Computed values

Au(111) on β-YF3-structured YF3(111) by r2SCAN+rVV10 with HSE06 band edges => Schottky barrier Φ_n 4.85 eV
amorphous Sm0.9Al0.1O1.09N0.27–GaAs interface by r2SCAN with hybrid band edges (remark: a learned potential made the glass; this method failed its lab check; 4f levels left out) => CBO (insulator − the semiconductor) 1.511 eV, VBO (semiconductor − the insulator) 1.001 eV
Ag(001) on rhombohedral perovskite-structured LaAlO3(11−20) by r2SCAN+rVV10 with HSE06 band edges => Schottky barrier Φ_n 1.45 eV
NiAl(110)/LaScO3(100) by r2SCAN+rVV10 with HSE06 band edges (remark: this method failed a lab check: a barrier's change between two metals on one substrate) => Schottky barrier Φ_n 2.30 eV, Schottky barrier Φ_p 3.54 eV
Cr(100)/ZnGa2O4(100) by r2SCAN+rVV10 with HSE06 band edges (remark: this method failed a lab check: a barrier's change between two metals on one substrate) => Schottky barrier Φ_n 0.71 eV, Schottky barrier Φ_p 3.71 eV
Pt2Sn3 on 4H-SiC(000-1) by r2SCAN with HSE06 band edges (remark: this method failed its lab check) => Schottky barrier Φ_n 1.15 eV, Schottky barrier Φ_p 1.99 eV
NiMnSb(110)/AgGaSe2(101) by r2SCAN+rVV10 with HSE06 band edges (remark: this method failed a lab check: a barrier's change between two metals on one substrate) => Schottky barrier Φ_n 0.37 eV, Schottky barrier Φ_p 1.02 eV
monolayer GaS on a VTe2 electrode by r2SCAN+rVV10 with HSE06 band edges (remark: this method failed a lab check: a barrier's change between two contacts, against spectra) => Schottky barrier Φ_n 1.21 eV, Schottky barrier Φ_p 2.064 eV
ScGe(111)/GaSe(0001) (P63/mmc) by r2SCAN+rVV10 with HSE06 band edges (remark: this method failed a lab check: a barrier's change between two metals on one substrate) => Schottky barrier Φ_n 0.38 eV, Schottky barrier Φ_p 1.41 eV
V5Si3 on AlGaAs2(001) by r2SCAN with HSE06 band edges (remark: this method failed its lab check) => Schottky barrier Φ_n 0.82 eV, Schottky barrier Φ_p 0.92 eV
CoSn2(100)/6H SiC(0001)B by r2SCAN+rVV10 with HSE06 band edges (remark: this method failed a lab check: a barrier's change between two metals on one substrate) => Schottky barrier Φ_n 1.68 eV, Schottky barrier Φ_p 1.23 eV
TaCo2Ga on AlN(0001) by r2SCAN with HSE06 band edges (remark: this method failed its lab check) => Schottky barrier Φ_n 2.40 eV, Schottky barrier Φ_p 3.21 eV
WSi2(001)/LiTa3O8(010) by r2SCAN+rVV10 with HSE06 band edges (remark: this method failed a lab check: a barrier's change between two metals on one substrate) => Schottky barrier Φ_n 0.41 eV, Schottky barrier Φ_p 4.49 eV
Ti2O3(01-12)/triclinic HfZrO4(001) [baddeleyite (001)] by r2SCAN+rVV10 with HSE06 band edges (remark: this method failed a lab check: a barrier's change between two metals on one substrate) => Schottky barrier Φ_n 0.69 eV, Schottky barrier Φ_p 4.68 eV
Ti3InN(100)/SnO(001) by r2SCAN+rVV10 with HSE06 band edges (remark: this method failed a lab check: a barrier's change between two metals on one substrate) => Schottky barrier Φ_n -0.25 eV, Schottky barrier Φ_p 0.50 eV
Sc3Si5 on Si(110) by r2SCAN with HSE06 band edges (remark: this method failed its lab check) => Schottky barrier Φ_n 0.73 eV, Schottky barrier Φ_p 0.39 eV
NiAl on InGaAs2(110) by r2SCAN with HSE06 band edges (remark: this method failed a lab check: a barrier's change between two contacts on one III–V crystal; this method failed a lab check: a barrier's change between two nitrides or other such compounds on Si or Ge) => Schottky barrier Φ_n -0.12 eV, Schottky barrier Φ_p 0.64 eV
MoSi2(001)/XeIF7(001) by r2SCAN+rVV10 with HSE06 band edges (remark: this method failed a lab check: a barrier's change between two metals on one substrate) => Schottky barrier Φ_n 1.66 eV, Schottky barrier Φ_p 3.03 eV
Nb3Pt(111)/Cu3PSe4(010) by r2SCAN+rVV10 with HSE06 band edges (remark: this method failed a lab check: a barrier's change between two metals on one substrate) => Schottky barrier Φ_n 0.64 eV, Schottky barrier Φ_p 0.43 eV
Mo(110) on lithium niobate-structured LiTaO3(11−20) by r2SCAN+rVV10 with HSE06 band edges => Schottky barrier Φ_n 1.11 eV
Pm-3m RuAl(100) on Pmc21 AlGaN2(010) [wurtzite (10-10)] by r2SCAN+rVV10 with HSE06 band edges (remark: this method failed a lab check: a barrier's change between two metals on one substrate) => Schottky barrier Φ_n 2.24 eV, Schottky barrier Φ_p 2.15 eV
Ti5Te4(110)/Ba2NF(10-14) by r2SCAN+rVV10 with HSE06 band edges (remark: this method failed a lab check: a barrier's change between two metals on one substrate) => Schottky barrier Φ_n 0.16 eV, Schottky barrier Φ_p 1.68 eV
MoSi2(001)/CdZnTe2(001) [zincblende (100)] by r2SCAN+rVV10 with HSE06 band edges (remark: this method failed a lab check: a barrier's change between two metals on one substrate) => Schottky barrier Φ_n 0.78 eV, Schottky barrier Φ_p 0.75 eV
Fe(110) on rock salt-structured KCl(110) by r2SCAN+rVV10 with HSE06 band edges => Schottky barrier Φ_n 2.12 eV
I4/m Nb4N5(100) on C2/m AlNbO4(001) by r2SCAN+rVV10 with HSE06 band edges (remark: this method failed a lab check: a barrier's change between two metals on one substrate) => Schottky barrier Φ_n 0.38 eV, Schottky barrier Φ_p 4.74 eV
C49-TiSi2 on Si(110), with segregated In by r2SCAN with HSE06 band edges (remark: this method failed its lab check) => Schottky barrier Φ_n 0.49 eV, Schottky barrier Φ_p 0.63 eV
monolayer HfS2 on an IrTe2 electrode by r2SCAN+rVV10 with HSE06 band edges (remark: this method failed a lab check: a barrier's change between two contacts, against spectra) => Schottky barrier Φ_n 0.299 eV, Schottky barrier Φ_p 1.754 eV
YIn3 on AlN(0001) by r2SCAN with HSE06 band edges (remark: this method failed its lab check) => Schottky barrier Φ_n 2.36 eV, Schottky barrier Φ_p 3.25 eV
TiSi2(010) (Cmcm)/NbO2(101) by r2SCAN+rVV10 with HSE06 band edges (remark: this method failed a lab check: a barrier's change between two metals on one substrate) => Schottky barrier Φ_n 0.36 eV, Schottky barrier Φ_p 1.16 eV
ScAl3 on ZnS(110) by r2SCAN with HSE06 band edges (remark: this method failed its lab check) => Schottky barrier Φ_n 1.08 eV, Schottky barrier Φ_p 2.28 eV
C in place of Si at the interface of TiSi(010) on Si(110), 1.59×10¹⁴ per cm² by hybrid DFT (HSE06) (remark: another sort of site lies lower; an idealized interface; the same calculation in r2SCAN failed its lab check) => Schottky barrier height for electrons, φ_Bn 0.47 eV, Schottky barrier height to p-type material, φ_Bp 0.68 eV
Cr2AlC(0001)/Cu2ZnGeSe4(103) by r2SCAN+rVV10 with HSE06 band edges (remark: this method failed a lab check: a barrier's change between two metals on one substrate) => Schottky barrier Φ_n 0.25 eV, Schottky barrier Φ_p 0.55 eV